DFT results

[r2SCAN] Y6P3TeS2 (C2/m): λ at the reflectance dip = 650 nm, dip reflectance = 9 %
[r2SCAN] Ti8In2C3N3 (P-3m1): Fermi-level density of states = 0.35 per eV per atom
[r2SCAN] La2Nb3O8S2 (Pnnm): O 2p orbital occupancy per atom = 4.8, oxygen 2p band centre (filled states only, valence band top at zero) = -4.94 eV, S 3p orbital occupancy per atom = 4.6, sulfur 3p band centre (filled states only, valence band top at zero) = -2.70 eV
[r2SCAN] Sn2Rb2CsF7 (C2/m): Cs 5p orbital occupancy per atom = 5.9, cesium 5p band centre (filled states only, valence band top at zero) = -7.80 eV, Rb 4p orbital occupancy per atom = 6.0, rubidium 4p band centre (filled states only, valence band top at zero) = -10.41 eV, Sn 5s orbital occupancy per atom = 1.6, tin 5s band centre (filled states only, valence band top at zero) = -3.65 eV